Calculated properties

According to DFT-PBEsol, a slab cut parallel to the (110) plane of FeGaV (about 10 Å thick, with In for the outermost Ga) has a net magnetization of 0.04 Bohr magnetons per atom.
According to r2SCAN+SOC, substitutional Ge on the Al site (8-fold site) in Al₄Ir₅Zn (P4/mmm) (1 in 16) (remark: doubtful: it includes the strain energy of another functional's geometry) has an energy of substitution of 2.58 eV.
At the hybrid DFT (HSE06) level, the (100) face of In₂Se₅ (I4/m) (7.3 Å film) shows a conduction band minimum below the vacuum level of 3.82 eV.
According to DFT-PBEsol, BiCu₂Sn (P3̄m1) has a DOS within ~0.2 eV of E_F of 0.396 states/eV per atom.
According to rVV10, the (010) face of HgISbTe (Cm) (8.5 Å film) (remark: doubtful: it includes the strain energy of another functional's geometry) has a surface energy γ of 0.41 J/m².
At the MS0 level, the (112̄0) face of Au₂KTe₂Tl (P3̄m1) (7.0 Å film) (remark: doubtful: it includes the strain energy of another functional's geometry) shows a surface energy γ of 0.27 J/m².
At the hybrid DFT (HSE06) level, substitutional In on the Zn site (next to 9 Ni and 3 Zn) in Ni₃Zn₄ (P6₃/m) (1 in 16) shows an energy of substitution of 0.03 eV.
At the DD-r2SCANH level, neutral antisite Ca on the I sublattice in Ca₂IKO₆ (R3) (40-atom cell) shows a calculated energy gap between occupied and unoccupied states of 1.515 eV, a M_tot per cell of 5 μ_B and a highest spin magnetic moment among all atomic sites of 1.009 μ_B.
According to DD-PBE0, Cl₂INa (R3̄m) has a calculated max. energy gap near E_F of 3.597 eV and a calculated energy gap between occupied and unoccupied states of 3.597 eV.
When Co (Fm-3m) is measured, the mean surface energy is 2.282 J/m² (high temperature, near melting point). According to PET-OMat-S (machine-learned potential), the (111) face of fcc cobalt (18.0 Å film) has a surface energy γ of 2.06 J/m².
As measured, BaO (Fm-3m) has a = 5.53 Å (rock salt). According to DFT (r2SCAN), NaCl-type barium oxide has a lattice parameter a of 5.542 Å.
At the HISS level, the (100) face of CuGaPt₂Sr (I4̄m2) (6.3 Å film) (remark: doubtful: it includes the strain energy of another functional's geometry) shows a surface energy γ of 1.03 J/m².